Simulation summary

[r²SCAN+rVV10] CsCu₄Sb₂ (space group P6₃/mmc): net magnetic moment μ = 0.00 μ_B/atom